Calculated properties

The reaction Hf(NMe2)4 → HfC8H24N4(H)* (in which the surface's O-H bond parts, with what it took from the surface in brackets; Hf(NMe2)4 = tetrakis(dimethylamido)hafnium) at a full inhibitor layer of methanesulfonic acid (bound by MeSO3H + OH* → CH3SO3* + H2O; 4.2 per nm²) on amorphous HfO2 film surface with an areal OH density of 6.7/nm² (1.19 nm² cell, gas at 10 Pa) was studied in transition-state theory on optB88-vdW//r²SCAN+rVV10 (remark: not checked against measurements; one patch of a glass that a learned potential made; other bonds change too; with estimated vibrations), where its base-10 logarithm of the unimolecular rate constant from the adsorbed state in s⁻¹ at 250 °C equals 0.1.